DFT results

B5P3As2 in R3m, +1% biaxial strain in the (0001) plane / DFT (r2SCAN) / conduction-band effective mass 0.32 m₀